First-principles data

When BaGeH<sub>3</sub> (C2/m) is calculated with an optimally tuned hybrid with spin-orbit coupling, the calculated band-gap energy is 2.0 eV.
When La<sub>2</sub>MgPdO<sub>6</sub> (lanthanum magnesium palladium oxide) (R-3) (start: r²SCAN) is calculated with GW (G0W0@r²SCAN), the calculated band-gap energy is 3.7 eV.